DFT results

Q: What does r²SCAN give for copper indium gallium oxide (Cu2InGaO4) in P-3m1, No. 164 (remark: without LO-TO splitting)?
A: The top zone-centre optical mode is 740 cm^-1.

Task: estimate the LDA result for intermetallic Al2Cu in P-3m1, No. 164 (biaxially strained by +2.4% in the (0001) plane) (remark: doubtful).
Answer: average band velocity magnitude at E_F 9.822 10⁵ m/s